Calculated properties

sapphire (Al₂O₃), Al-site Tc (TcAl), charge +1, spin 3/2, about C3 symmetry, nucleus: Al with 6 O at 1.85 to 1.97 Å, 3.3 Å from the atom with the most spin, mean of 3 alike / DD-PBE0 on HSE06 geometries (remark: the isotropic part lacks core polarization) / isotropic ²⁷Al hyperfine coupling a: 4.12 MHz / axial ²⁷Al hyperfine coupling b (A∥ = a + 2b): 0.77 MHz
w-AlN, Al-site Hf next to Al-site Si (HfAl–SiAl), charge +1, spin 1/2, about C1 symmetry, nucleus: Al with 4 N at 1.86 to 1.94 Å, 2.94 Å from the atom with the most spin / DD-PBE0 on HSE06 geometries (remark: sensitive to the k-mesh; the isotropic part lacks core polarization) / isotropic ²⁷Al hyperfine coupling a: -4.25 MHz / axial ²⁷Al hyperfine coupling b (A∥ = a + 2b): 2.80 MHz